r2SCAN on HSE06 geometries gives the (W_Hf–V_Hf) defect complex in ordered Hf0.5Zr0.5O2 [Pc, monoclinic] (polar orthorhombic phase, Hf and Zr in alternate (001) planes, charge -1, spin 1/2, about C1 symmetry, nucleus: W with 7 O at 1.74 to 2.30 Å, part of the defect, 3.67 Å from the atom with the most spin) (remark: transition-metal guests' couplings missed their lab check; this charge is never the stable one; the isotropic part lacks core polarization; in a test radical the isotropic part was over 25% off the all-electron value) an axial hyperfine parameter b for ¹⁸³W (with A∥ = a + 2b) of -0.05 MHz.
DD-PBE0 on HSE06 geometries gives Mg on Hf's site next to W on Hf's site in monoclinic HfO2 [P21/c] (charge -1, spin 1/2, about C1 symmetry, nucleus: W with 7 O at 1.86 to 2.22 Å, part of the defect and with the most spin) (remark: transition-metal guests' couplings missed their lab check; the orbital term is left out, and may be large; the isotropic part lacks core polarization) an axial hyperfine parameter b for ¹⁸³W (with A∥ = a + 2b) of -33.1 MHz.